{"formula": "LiNiPdSc", "sg": "F-43m, No. 216", "xc": "PBEsol", "remark": "without LO-TO splitting", "highest zone-center phonon frequency [cm⁻¹]": 398}
{"formula": "CuIn2NaSe4", "sg": "C2, No. 5", "xc": "HSE06", "onset of strong absorption (10 per μm) [eV]": 2.465, "reflectance at 589 nm [%]": 22.52, "refractive index at 589 nm": 2.773, "extinction coefficient at 589 nm": 0.284, "refractive index at 193 nm": 2.289, "extinction coefficient at 193 nm": 1.403}
{"formula": "Pb3Hg4Se2Te5", "sg": "R3m", "xc": "PBEsol", "volume [Å³ per atom]": 37.3}
{"formula": "Al2AsP", "sg": "R3m, No. 160", "xc": "GFN1-xTB (tight binding)", "volume [Å³ per atom]": 21.4}
{"formula": "Be2STe", "sg": "Pmc21, No. 26", "xc": "r2SCAN-L", "hole mass (harmonic mean over directions) [m_e]": 0.466}
{"formula": "SrAg2AlSe4", "sg": "I222", "xc": "r2SCAN", "formation energy [eV per atom]": -0.98}
{"formula": "Ir4Nb3Ru5", "sg": "Pmmm, No. 47", "xc": "HSE06", "calculated band gap [eV]": 0.00}
{"formula": "GaO2SbSe", "sg": "P4mm, No. 99", "case": "ε_biax = +1.5% in the (001) plane, all other strains zero", "xc": "HSE06", "onset of strong absorption (10 per μm) [eV]": 2.942, "reflectance at 589 nm [%]": 24.44, "refractive index at 589 nm": 2.956, "extinction coefficient at 589 nm": 0.000, "refractive index at 193 nm": 1.928, "extinction coefficient at 193 nm": 1.834}